Calculated properties

crystal; symmetry; functional; heat of formation [eV/atom]
Au4In3Sb; I4/mmm; PBEsol; -0.12
TaRu4Ge3; I4/mmm, No. 139; GAM; -0.53